Task: estimate the DFT (r2SCAN) result for MgTi3O (Cmcm).
Answer: bulk modulus B 112 GPa

Q: What does DFT (r2SCAN) give for GdAlO3 perovskite(120)?
A: The surface energy per unit area is 1.73 J m⁻².

Q: What does TASK give for α-Li3AlH6?
A: The computed band gap is 5.77 eV.

Task: estimate the r²SCAN+rVV10, with faces that a learned potential relaxed and DFT didn't result for CsTi2OTe2 (No. 123).
Answer: formation energy of a 5 nm nanoparticle from MLIP-relaxed slabs (no DFT relaxation) -1.592 eV/atom

Task: estimate the DFT (r2SCAN) result for the (100) surface of La2MgIrO6 (P21/c).
Answer: surface energy per unit area 1.58 J m⁻²

Q: What does DFT (r2SCAN) give for a dilute W solute in IrB2 (Pmmn)?
A: The ΔH_sol(W on Ir site) is -1.00 eV, the solution energy of W on the Ir site at saturation is 0.27 eV and the relaxation volume of W on the Ir site is 0.4 Å^3.

Task: estimate the r²SCAN+rVV10 result for Tl5Cu14Se10 (No. 12).
Answer: density ρ 7.94 g/cc, energy relative to the most stable decomposition products 19 meV/atom, energy of cohesion 3.58 eV/atom and electronic density of states at the Fermi level N(E_F) 0.26 per eV per atom

Q: What does r²SCAN+rVV10 give for GeAs2Se4 (R-3m)?
A: The bulk modulus B is 44 GPa.

Task: estimate the DFT (r2SCAN) result for Ba3Zn5In2O11(311) (No. 216) (remark: may be polar).
Answer: surface energy per unit area 1.24 J m⁻²

Task: estimate the r²SCAN+rVV10 result for Ag2CdSnS4 (I-42m) (face: (0 0 1)).
Answer: contribution of {001} to the surface area of the equilibrium crystal shape (ECS) 29 %

Q: What does the study of adsorption in BEEF-vdW (on RPBE's structures) give for V3GeN(130) (No. 63)?
A: The standard deviation of the hydrogen adsorption energy over the BEEF-vdW ensemble is 0.07 eV.

Q: What does DFT (r2SCAN) give for Ca3Pd2Zn2As4 (No. 164)?
A: The mean atomic volume is 21.2 A^3/atom.

Q: What does DFT (r2SCAN) give for Ca2LaRuO6(010) (No. 7)?
A: The surface energy per unit area is 1.14 J m⁻².

Q: What does DFT (r2SCAN) give for Sr3Sn2O7 (Cmc21)?
A: The Debye-averaged speed of sound is 3.69 km s⁻¹, the maximum speed of sound in any direction is 6.32 km s⁻¹, the minimum acoustic velocity v_min over all propagation directions is 2.80 km s⁻¹, the polycrystalline specific acoustic impedance ρv_L is 36.6 MRayl and the κ_min (Cahill, 300 K) is 1.04 W/m-K.

Task: estimate the r²SCAN+rVV10 result for Cs2AgBiCl6 double perovskite(111).
Answer: surface energy per unit area 0.28 J m⁻²

Task: estimate the DFT (r2SCAN) result for CsLaZnTe3 (Cmcm).
Answer: modulus of elasticity in shear 8 GPa and elastic modulus 20 GPa

Task: estimate the r²SCANh result for PbMg3Ga8Sn4N16 (No. 119).
Answer: computed fundamental gap including spin–orbit effects 0.56 eV, density ρ 6.17 g/cc and energy relative to the most stable decomposition products 157 meV/atom

Q: What does DFT (r2SCAN) give for K2Sn(SO4)2 (No. 166)?
A: The mean atomic volume is 13.8 A^3/atom.

Q: What does r²SCAN+U give for Cs2V5O13 (I4mm)?
A: The ΔH_f is -2.42 eV/atom.

Task: estimate the DFT (r2SCAN) result for the (001) surface of CuGa2AsSe2 (I-4m2) (remark: may be polar).
Answer: surface energy per unit area 1.14 J m⁻²

Task: estimate the DFT (r2SCAN) result for BaCaSn2 (No. 63).
Answer: density ρ 5.03 g/cc, energy relative to the most stable decomposition products 35 meV/atom, energy of cohesion 3.42 eV/atom and electronic density of states at the Fermi level N(E_F) 0.32 per eV per atom

Task: estimate the DFT (r2SCAN) result for HfZr4C5 (No. 166).
Answer: modulus of elasticity in shear 176 GPa and elastic modulus 422 GPa

Q: What does DFT (r2SCAN) give for Nd3TiSb5(21-30) (No. 193)?
A: The work function Φ is 3.56 eV.

Task: estimate the DFT (r2SCAN) result for Y2Sc2O (P4/mmm).
Answer: mean atomic volume 21.9 A^3/atom

Q: What does DFT (r2SCAN) give for Ta in dilute solid solution in α-Hf?
A: The ΔH_sol(Ta on Hf site) is 0.62 eV, the solution energy of Ta on the Hf site at saturation is 0.62 eV and the relaxation volume of Ta on the Hf site is -4.5 Å^3.

Task: estimate the DD-RSH-CAM with spin-orbit coupling result for NaGaP (C2/m).
Answer: computed band gap 1.30 eV

Q: What does DFT (r2SCAN) give for Pd5BiSe (No. 123)?
A: The ΔH_f is -0.22 eV/atom.

Task: estimate the DFT (r2SCAN) result for Zr9C4O2(20-1) (No. 12).
Answer: surface energy per unit area 1.53 J m⁻²

Q: What does r²SCAN+rVV10 give for BaMg2Ga2N4 (No. 83)?
A: The bulk modulus B is 131 GPa.

Q: What does DFT (r2SCAN) give for Lu3Ga5O12 (Ia-3d)?
A: The ΔH_f is -2.79 eV/atom.

Task: estimate the r²SCAN+rVV10 result for vacancy-ordered double perovskite Rb2ZrCl6 (Fm-3m).
Answer: net magnetization 0.00 μ_B/atom

Q: What does r²SCAN+U fit to orders, Monte Carlo give for SrNi4O8 (No. 166) (transition: Néel)?
A: The T_N (fit to magnetic configurations) is 4.0 K.